Computed values

| formula | space group | system | theory | result |
|---|---|---|---|---|
| InGa6N4As3 | R3m, #160 | (0001) plane strained biaxially by +0.5% | HSE06 | near-Fermi-level density of states (DOS, window half-width ≈ 0.4 eV) 0.070 states/eV per atom; strain energy 0.546 meV/atom; direction-averaged in-plane stress σip (positive for tension) 1.077 GPa |
| CaLaAg | I4mm, #107 | - | SevenNet-l3i5 (machine-learned potential) | E_form -0.21 eV per atom |
| Sr2LaTaO6 | R-3 | - | HSE06 | elastic tensor component C33 196.0 GPa; elastic tensor component C44 43.63 GPa; ν_VRH 0.325; longitudinal wave velocity of the polycrystalline aggregate 5.569 km/s; polycrystalline shear wave velocity 2.838 km/s; ΘD (elastic) 382.2 K |
| GaBr2I | C2/m, #12 | - | HSE06+D3 | calculated band gap Eg 2.86 eV |